First-principles data

| Compound | Space group | Functional | Chroma C* | Lightness L* | a* | CIE b* | Minimum plasma frequency over polarization directions [eV] | Second-highest principal plasma energy divided by the highest |
|---|---|---|---|---|---|---|---|---|
| SrCo2As2 | I4/mmm | r2SCAN meta-GGA | 4 | 72 | -1 | 4 | 2.70 | 0.71 |